First-principles data

compound  symmetry  case  functional  remark  result
Ca8Sb5Te  I-4  As substituting for Sb (site 1 of 2), 1 in 10  BEEF-vdW  doubtful: it includes the strain energy of another functional's geometry  substitutional energy -0.24 eV
Ti5Ta5W2  C2/m  Sc substituting for Ta (site 1 of 3), 1 in 15  r²SCAN+D3(BJ)  -  N(E) within ~0.4 eV of E$_F$ 1.264 states/eV per atom
PbBa$_2$F$_6$  Immm, No. 71  (100) facet, 6.4 Å thick film  HISS  -  EA 0.61 eV
Cu$_2$ScCaGe$_2$  P$\bar{3}$m1, No. 164  (11$\bar{2}$0) facet, 8.4 Å thick film  r²SCAN+SOC  doubtful: it includes the strain energy of another functional's geometry  surface energy σ 1.34 J/m²
NiIrScMg  F$\bar{4}$3m, No. 216  (110) facet, 6.6 Å thick film  HSE06  doubtful: it includes the strain energy of another functional's geometry  surface energy σ 1.65 J/m²
GaIn$_2$AsSb$_2$  F222, No. 22  -  mBEEF  -  N(E) within ~0.4 eV of E$_F$ 0.419 states/eV per atom
TaZr$_2$C$_2$N  P3m1, No. 156  (11$\bar{2}$0) facet, 4.8 Å thick film  HSE06  doubtful: it includes the strain energy of another functional's geometry  surface energy σ 3.35 J/m²
Cd$_3$S$_2$Te  P3m1, No. 156  neutral Cd-on-Te antisite (CdTe), 24-atom simulation cell, with respect to the elemental phases  HSE06  doubtful: it includes the strain energy of another functional's geometry  E$_f$ 3.11 eV